Within PBEsol, CoNiCu4 [R-3m] is found to have an electronic density of states near the Fermi level (within about 0.2 eV) of 1.178 states/eV per atom, a spin polarisation of the electronic states near the Fermi level of -56.18 % and a largest atomic spin magnetic moment of 1.425 Bohr magnetons.

A bismuth dopant on a tellurium site (site 5 of 7) in Cd5Zn2Te7 [R3m] (site fraction 1/21) was studied in r2SCAN+D3(BJ)-ATM (remark: doubtful: the moment doesn't fit the electron count, so bands are partly filled on this k-mesh), where its total spin magnetic moment of the cell equals 0.556 Bohr magnetons and its largest atomic spin magnetic moment equals 0.137 Bohr magnetons.

Within PBEsol+SOC, SmTlSe2 [R-3m] is found to have a net magnetic moment μ of 1.26 μB/atom.

Na4Lu4SeS7 [R3m] was studied in WC (remark: doubtful: it includes the strain energy of another functional's geometry), where its ΔHf equals -1.91 eV/atom.

Within N12, ZrNi6Al [P4/mmm] is found to have an electronic density of states near the Fermi level (within about 0.4 eV) of 0.784 states/eV per atom.

A tin dopant on a copper site in Cu2CdSiS4 [Pmn21] (site fraction 1/8) was studied in HSE06 (remark: doubtful: it includes the strain energy of another functional's geometry), where its substitutional energy equals 3.06 eV.

Within optPBE-vdW, a sodium dopant on a palladium site in kotulskite (palladium monotelluride) [P63/mmc] (site fraction 1/16) (remark: doubtful: it includes the strain energy of another functional's geometry) is found to have a substitutional energy of -0.33 eV.

A neutral yttrium-on-magnesium antisite (site 2 of 2) in Mg6YTi [P4/mmm] (supercell size: 32 atoms, reference: pure elements) was studied in PBEsol, where its formation energy E_f equals 0.24 eV.